Calculations on the (010) facet of PtSeTe (P2_1/m) (d_slab = 5.9 Å) with LDA+SOC yield an electronic DOS in a window of about ±0.2 eV centered on the Fermi energy of 0.510 states/eV per atom.
With HSE, we obtain for SrMgZn (P4/nmm) an electronic DOS in a window of about ±0.2 eV centered on the Fermi energy of 0.571 states/eV per atom.
Calculations on the (100) facet of Rh4CoNi5 (C2/m) (d_slab = 12.8 Å) with HSEsol (remark: doubtful: the run may have ended in a false, metastable or unconverged electronic or spin state) yield an electronic DOS in a window of about ±0.2 eV centered on the Fermi energy of 0.377 states/eV per atom and a spin polarization near the Fermi level of -34.65 %.
With GGA-PBEsol, we obtain for the (110) facet of Hf3Fe2Cu (P4/mmm) (d_slab = 8.7 Å) an electronic DOS in a window of about ±0.2 eV centered on the Fermi energy of 0.801 states/eV per atom.
With vdW-DF-cx, we obtain for a (001) film of VPd (about 12 Å thick, with Ni for the outermost Pd) an electronic DOS in a window of about ±0.2 eV centered on the Fermi energy of 1.275 states/eV per atom.
Calculations on the (0001) facet of In2Te3 (R-3c) (d_slab = 13.3 Å) with r2SCAN+D3(BJ) yield an electronic DOS in a window of about ±0.2 eV centered on the Fermi energy of 0.367 states/eV per atom.
Calculations on a slab model of the (100) surface of Ba2Au5Ga (roughly 10 angstroms thick, using the ordered phase's crystallographic axes, outermost gold atoms replaced by zinc) with GGA-PBEsol yield an electronic DOS in a window of about ±0.2 eV centered on the Fermi energy of 0.549 states/eV per atom.
Calculations on the (110) facet of Rh2ZnGe (P4/mmm) (d_slab = 4.2 Å) with GGA-PBEsol yield an electronic DOS in a window of about ±0.2 eV centered on the Fermi energy of 0.673 states/eV per atom.